{"formula": "α-BaTi(PO₄)₂", "xc": "r2SCAN meta-GGA", "ρ [g/cm3]": 3.74, "E_compound − E_competing phases [meV/atom]": -33, "cohesive energy [eV atom⁻¹]": 5.99}